{"compound": "Ir(111), with a quarter layer of O in fcc hollows (2×2)", "system": "surface Ir atom (bonded to 9 Ir, and to Cl of the adsorbate; 1.2 Å below the adsorbate-free surface's top heavy atom; one of 3 alike) beside reacted WOCl4 (split into Cl3OW (on Ir and O) and Cl (on Ir)), coverage 0.98 per nm²", "method": "r2SCAN+rVV10", "remark": "other products may be lower", "minimum bond distance r_min(Ir–Ir) [Å]": 2.69, "d_max(Ir–Ir) [Å]": 2.76, "interatomic distance of the Ir-Cl bond (substrate to adsorbate) [Å]": 2.31}